Simulation summary

Task: estimate the r²SCAN+rVV10 result for a surface Al atom (bonded to 6 O; 2.8 Å below the surface's top heavy atom) of amorphous Al2O3 surface at a coverage of 7.2 OH per nm² (remark: one small patch, and a learned potential made the glass; the surface is metastable, as it has a lower form).
Answer: shortest bond length Al-O 1.80 Å and longest bond length Al-O 2.01 Å